Calculated properties

CoPd2PtTe6 (R-3), at 1.5 GPa; SOGGA; density of electronic states g(E) within roughly 0.2 eV on either side of the Fermi level 0.465 states/eV per atom
Zr2NiPd (Pmc21); mBEEF; density of electronic states g(E) within roughly 0.2 eV on either side of the Fermi level 0.812 states/eV per atom
Ti2VRuN4 (P-6m2), on the lattice of Ti2ZrRuN4; r²SCAN; density of electronic states g(E) within roughly 0.2 eV on either side of the Fermi level 0.508 states/eV per atom
CoPd4In5 (P4/mmm); LDA; density of electronic states g(E) within roughly 0.2 eV on either side of the Fermi level 0.424 states/eV per atom; spin polarization around the Fermi energy -5.30 %; largest atomic spin magnetic moment 0.621 μB
NpCuPO (P4/nmm); HSE06; density of electronic states g(E) within roughly 0.2 eV on either side of the Fermi level 0.092 states/eV per atom; spin polarization around the Fermi energy 74.22 %; largest atomic spin magnetic moment 2.668 μB
SrTi2HfO6 (P4/mmm), at 4 GPa; r²SCAN; density of electronic states g(E) within roughly 0.2 eV on either side of the Fermi level 0.457 states/eV per atom
NiAgIr3 (Cm); OFR2; density of electronic states g(E) within roughly 0.2 eV on either side of the Fermi level 1.241 states/eV per atom
NbC (F-43m); OFR2; density of electronic states g(E) within roughly 0.2 eV on either side of the Fermi level 0.479 states/eV per atom; mean carrier speed at the Fermi energy 5.503 10⁵ m/s; relative energy (rocksalt phase = 0) 575.4 meV atom⁻¹
CaLaIrAu (Amm2); LDA; density of electronic states g(E) within roughly 0.2 eV on either side of the Fermi level 0.495 states/eV per atom; mean carrier speed at the Fermi energy 4.606 10⁵ m/s
BaLaTi2N5 (P4/mmm), +0.5% uniaxial strain along [001]; LDA; density of electronic states g(E) within roughly 0.2 eV on either side of the Fermi level 0.614 states/eV per atom
SnSe (Pm-3m); r²SCAN; density of electronic states g(E) within roughly 0.2 eV on either side of the Fermi level 0.481 states/eV per atom
Mn2GeAl (P4/mmm); PBEsol+SOC; density of electronic states g(E) within roughly 0.2 eV on either side of the Fermi level 1.070 states/eV per atom; largest atomic spin magnetic moment 1.295 μB; largest absolute orbital contribution to an atom's magnetic moment 0.029 μB
In3Al2N2As3 (R3m), +1.2% biaxial strain in the (0001) plane; PBEsol; density of electronic states g(E) within roughly 0.2 eV on either side of the Fermi level 0.079 states/eV per atom; elastic strain energy 2.662 meV atom⁻¹; average in-plane normal stress (+ tensile, − compressive) 1.747 GPa
Zr3AlN (Cmcm), -1.5% uniaxial strain along [001]; LDA; density of electronic states g(E) within roughly 0.2 eV on either side of the Fermi level 0.644 states/eV per atom
TaPt2Se3Te3 (Cm), at 8 GPa; optB88-vdW; density of electronic states g(E) within roughly 0.2 eV on either side of the Fermi level 0.477 states/eV per atom
YScSb (I4/mmm); r²SCAN; density of electronic states g(E) within roughly 0.2 eV on either side of the Fermi level 1.236 states/eV per atom; shear modulus (VRH average) 42.25 GPa; aggregate Young's modulus Y (VRH) 106.4 GPa; c11 109.0 GPa; c12 49.91 GPa; c13 52.45 GPa
Zr4WN5 (R-3m); r²SCAN; density of electronic states g(E) within roughly 0.2 eV on either side of the Fermi level 0.392 states/eV per atom
Mg6Ni2Ag (P-3m1), on the lattice of Mg6Ir2Ag; SCAN+rVV10; density of electronic states g(E) within roughly 0.2 eV on either side of the Fermi level 0.433 states/eV per atom
Nb2Co3Cu (R-3m), +1% biaxial strain in the (10-10) plane; MVS; density of electronic states g(E) within roughly 0.2 eV on either side of the Fermi level 1.371 states/eV per atom
Hf3Pt2NiAl3 (P-62m), +1.6% uniaxial strain along [0001]; r²SCAN; density of electronic states g(E) within roughly 0.2 eV on either side of the Fermi level 0.324 states/eV per atom; elastic strain energy 1.236 meV atom⁻¹
Hf2V3Fe (R-3m); WC; density of electronic states g(E) within roughly 0.2 eV on either side of the Fermi level 0.929 states/eV per atom
Pt2NiCuAl6 (Amm2); r²SCAN; density of electronic states g(E) within roughly 0.2 eV on either side of the Fermi level 0.225 states/eV per atom
MoWSb3 (Cm); PBEsol; density of electronic states g(E) within roughly 0.2 eV on either side of the Fermi level 0.462 states/eV per atom
Sr2RuS4 (I4/mmm), at 1 GPa; vdW-DF-cx; density of electronic states g(E) within roughly 0.2 eV on either side of the Fermi level 0.680 states/eV per atom
LaLuCu2O5 (Cm), +1.2% uniaxial strain along [010]; PBEsol; density of electronic states g(E) within roughly 0.2 eV on either side of the Fermi level 0.303 states/eV per atom; elastic strain energy 0.871 meV atom⁻¹; tension-positive uniaxial stress 2.066 GPa
1T-SiTe2 (P-3m1), +2.4% uniaxial strain along [1-100], other dimensions held; r²SCAN+D4; density of electronic states g(E) within roughly 0.2 eV on either side of the Fermi level 0.417 states/eV per atom; mean carrier speed at the Fermi energy 4.666 10⁵ m/s; elastic strain energy 4.120 meV atom⁻¹; tension-positive uniaxial stress 1.968 GPa
Y2VCo2 (Immm); vdW-DF-cx; density of electronic states g(E) within roughly 0.2 eV on either side of the Fermi level 1.171 states/eV per atom
Lu (P63/mmc), +1.5% uniaxial strain along [11-20]; WC; density of electronic states g(E) within roughly 0.2 eV on either side of the Fermi level 1.726 states/eV per atom; mean carrier speed at the Fermi energy 2.917 10⁵ m/s
NbSn2S3Se3 (R3), at 2 GPa; r²SCAN+rVV10 (remark: doubtful: the average over energy may be far from the value at the Fermi level itself, and can even change the other way); density of electronic states g(E) within roughly 0.2 eV on either side of the Fermi level 0.223 states/eV per atom
CaTl2Bi2 (I4/mmm); LDA; density of electronic states g(E) within roughly 0.2 eV on either side of the Fermi level 0.509 states/eV per atom
Nb4Co3 (P6/mmm); HSE06; density of electronic states g(E) within roughly 0.2 eV on either side of the Fermi level 0.604 states/eV per atom; shear modulus (VRH average) 121.5 GPa; aggregate Young's modulus Y (VRH) 309.7 GPa; c11 423.4 GPa; c12 122.4 GPa; c13 127.7 GPa
MgLa2CrO6 (R-3); WC; density of electronic states g(E) within roughly 0.2 eV on either side of the Fermi level 0.529 states/eV per atom; spin polarization around the Fermi energy 100 %; largest atomic spin magnetic moment 1.732 μB